Simulation summary

1. thermally driven ALD of Rh on Rh(111) with rhodium 2,4-pentanedionate, Rh(C5H7O2)3, followed by H$_{2}$O$_{2}$, doses: 10 Pa for 2 s then 100 Pa for 10 s, with 5 s purges, acac: acetylacetonate: a mean-field microkinetic model on rev-vdW-DF2 (worse than guessing on published processes) (remark: this model missed its lab check; the model has no sink for the precursor's carbon, so any that stays limits growth; rests on which adsorbates are assumed to crowd each other; the precursor may go on decomposing, so the real window may end far lower; the film may be impure) lowest temperature of the ALD window (scanned from 50 to 400 °C) 200 °C
2. Ru growth on Ru(10-15) by thermal ALD (RuCp2 → O$_{3}$ → H$_{2}$), doses: 10 Pa for 2 s then 100 Pa for 10 s then 100 Pa for 10 s, with 5 s purges: a mean-field microkinetic model on optB88-vdW//rev-vdW-DF2 (worse than guessing on published processes) (remark: this model missed its lab check; every site acts as a step edge in the model; the precursor already loosens a ligand as it lands; the model has no sink for the precursor's carbon, so any that stays limits growth) lowest temperature of the ALD window (scanned from 50 to 400 °C) 175 °C
3. thermal ALD of Ir on Ir(111) from Ir(C2H4)2Cp, then O3, then H2, doses: 10 Pa for 2 s then 100 Pa for 10 s then 100 Pa for 10 s, with 5 s purges: a mean-field microkinetic model on r²SCAN+rVV10//rev-vdW-DF2 (worse than guessing on published processes) (remark: this model missed its lab check; the model has no sink for the precursor's carbon, so any that stays limits growth) lowest temperature of the ALD window (scanned from 50 to 400 °C) 150 °C